Q: What does r2SCAN+SOC give for a (100)-oriented surface of tetragonal BaAuZn₂Si (I4mm) (8.8 Å film)?
A: The calculated bandgap is 0.00 eV.

Q: What does DFT (PBEsol) give for neutral F in an interstitial position (Fᵢ) in trigonal RbGeSbBr₆ (P312) (27-atom cell) (remark: doubtful: the moment doesn't fit the electron count, so bands are partly filled on this k-mesh)?
A: The net spin magnetic moment per cell is 0.706 Bohr magnetons and the largest atomic spin magnetic moment is 0.043 Bohr magnetons.

Q: What does DFT (r2SCAN) give for triclinic Mg₂Cd₄SSe₅ (P1)?
A: The volume per atom is 27.3 A^3/atom.

Q: What does DFT-LDA give for a Ga-on-Co substitution (Ga_Co) in monoclinic Pb₂CoTeO₆ (C2/m) (1 in 4) (remark: doubtful: the moment doesn't fit the electron count, so bands are partly filled on this k-mesh)?
A: The calculated occupied-unoccupied gap is 0.000 eV.

Q: What does r2SCAN+D4 give for a neutral Cu-on-Ag antisite defect (Cu_Ag) in tetragonal AgCuZn₂ (I4̄m2) (36-atom cell, from the pure elements)?
A: The E_form is -0.18 eV.

Task: estimate the vdW-DF3-opt2 result for orthorhombic Ta₃W₃Mo₂ (Immm) (remark: doubtful: it includes the strain energy of another functional's geometry).
Answer: formation energy per atom -0.12 eV/atom

Q: What does DFT (r2SCAN) give for orthorhombic Zr₄TiPt (Amm2)?
A: The mean bond length at the Zr site for 14-fold coordination is 3.189 Å.

Q: What does DFT (PBEsol) give for Sr2Si2S3O3 (Fmmm) (remark: doubtful: the cell and its end members may not have kept one structure)?
A: The energy relative to the composition-weighted average of SrSiO₃ and SrSiS₃ in their Pm3̄m forms is 249.5 meV per atom.

Q: What does DFT (r2SCAN) give for a neutral I-on-Br antisite in KIBr2 (R-3m) (28-atom cell, from the pure elements)?
A: The E_form is 0.33 eV.

Task: estimate the hybrid DFT (HSE06) result for a neutral Mn-on-Mg antisite defect (Mn_Mg) (next to 10 Mg and 2 Mn) in hexagonal Mg₁₄MnBi (P6̄m2) (32-atom cell, from the pure elements) (remark: doubtful: it includes the strain energy of another functional's geometry).
Answer: E_form 0.24 eV

Q: What does hybrid DFT (HSE06) give for trigonal ScAl₅N₆ (P31m)?
A: The volume per atom is 10.9 A^3/atom.

Q: What does TASK give for the (010) surface of Ag2CdSiSeTe3 (Cm) (4.4 Å film)?
A: The E_vac − E_VBM is 5.36 eV.

Task: estimate the DFT (r2SCAN) result for the (100) surface of RhNi (I41/amd) (5.4 Å film) (remark: doubtful).
Answer: vacuum work function 4.86 eV

Task: estimate the DFT (PBEsol) result for a (100)-oriented surface of tetragonal In₂GaTe₂Se (I4mm) (8.4 Å film).
Answer: vacuum work function 4.54 eV

Task: estimate the r2SCAN+D3(BJ) result for a Cl-on-Se substitution (Cl_Se) (site 1 of 2) in ε-InSe (1 in 16) (remark: doubtful: the moment doesn't fit the electron count, so bands are partly filled on this k-mesh).
Answer: net spin magnetic moment per cell 0.557 Bohr magnetons and largest atomic spin magnetic moment 0.052 Bohr magnetons

Q: What does DFT-LDA give for trigonal Nb₃VN₄ (P3m1) (remark: doubtful: it includes the strain energy of another functional's geometry)?
A: The formation energy per atom is -1.30 eV/atom.